Calculated properties

beta-Si3N4 [P63/m], Sb on Si's site, charge -1, atom: N with 2 Si at 1.62 Å, 1.8 Å from the defect | r2SCAN | N Bader charge q (ground state): -2.21 e | Bader charge difference Δq of N (defective minus pristine crystal): 0.10 e